{"formula": "LaBi(100)/Li3Sb(100)", "xc": "r²SCAN+rVV10 with HSE06 band edges", "remark": "this method failed a lab check: a barrier's change between two metals on one substrate", "electron barrier [eV]": 1.25, "hole barrier [eV]": -0.223}